NaCeP2S6 (space group P-1) / DFT-r2SCAN / mean Bader charge (Na) 0.89 e / mean Bader charge (Ce) 1.94 e / mean Bader charge (P) 1.36 e / mean Bader charge (S) -0.92 e
BiInSn2S5 (space group Cmc21) / r²SCAN+rVV10 / mean Bader charge (Bi) 1.34 e / mean Bader charge (In) 1.30 e / mean Bader charge (Sn) 1.08 e / mean Bader charge (S) -0.96 e
Ni-Rh-In compound NiRhIn₂ (space group P4/mmm, tetragonal) / DFT-r2SCAN / mean Bader charge (Ni) -0.35 e / mean Bader charge (Rh) -0.70 e / mean Bader charge (In) 0.53 e
manganese aluminum germanide Mn₄AlGe (space group Pmc2₁, orthorhombic) / DFT-r2SCAN / mean Bader charge (Mn) 0.08 e / mean Bader charge (Al) 0.62 e / mean Bader charge (Ge) -0.95 e